Simulation summary

tetragonal HfO$_{2}$ (#137), substitutional Ir impurity at the Hf site by r²SCAN (remark: this charge state isn't settled) -> distance between Ir and its nearest neighbor O in the -3 charge state 2.03 Å, displacement of Ir from the lattice site in charge state -3 1.22 Å